First-principles data

Zr₂Hf₂CoIrSi₄ in C222, no. 21 by DFT (r2SCAN) (remark: without LO-TO splitting) => highest-frequency Γ mode without LO–TO splitting 520 cm⁻¹
vanadium tetraphosphide (VP₄) in C2/c, no. 15 by DFT (r2SCAN) (remark: without LO-TO splitting) => highest-frequency Γ mode without LO–TO splitting 499 cm⁻¹
CdBe6S7 in R3m by PET-MAD-S 1.6+D3(BJ) (machine-learned potential) (remark: without LO-TO splitting) => highest-frequency Γ mode without LO–TO splitting 666 cm⁻¹
YHfZr in P3m1, no. 156 by SevenNet-l3i5 (machine-learned potential) (remark: without LO-TO splitting) => highest-frequency Γ mode without LO–TO splitting 140 cm⁻¹
ZrTa₂NbB₄ in Pmm2, no. 25 by PET-MAD-S 1.6 (machine-learned potential) (remark: without LO-TO splitting) => highest-frequency Γ mode without LO–TO splitting 650 cm⁻¹
Cd₂Pb₂BiAs₃ in C2, no. 5, at the lattice parameters of Cd₂Sn₂BiAs₃ by DFT-PBEsol (remark: without LO-TO splitting) => highest-frequency Γ mode without LO–TO splitting 208 cm⁻¹
MnRh₂Al₃ in P4/mmm, no. 123, biaxial ε∥ = +2%, (110) plane by DFT-PBEsol (remark: without LO-TO splitting) => highest-frequency Γ mode without LO–TO splitting 394 cm⁻¹
MgTe in R-3m, -0.5% biaxial strain in the (0001) plane by DFT (LDA) (remark: without LO-TO splitting) => highest-frequency Γ mode without LO–TO splitting 273 cm⁻¹
Ag₅Al in P4/mmm, no. 123, ε_[100] = -1.5%, uniaxial by DFT (r2SCAN) (remark: without LO-TO splitting) => highest-frequency Γ mode without LO–TO splitting 245 cm⁻¹
ordered Ba₀.₅Ca₀.₅Se in P6₃/mmc, no. 194 by DFT-PBEsol (remark: without LO-TO splitting) => highest-frequency Γ mode without LO–TO splitting 241 cm⁻¹
CaIn₂P₂ in R3̄m, no. 166 by DFT-PBEsol (remark: without LO-TO splitting) => highest-frequency Γ mode without LO–TO splitting 278 cm⁻¹
ordered W₀.₅Mo₀.₅Ru in Pmmm, no. 47, at the lattice parameters of WMoPt₂ by PET-OMAD-S (machine-learned potential) (remark: without LO-TO splitting) => highest-frequency Γ mode without LO–TO splitting 201 cm⁻¹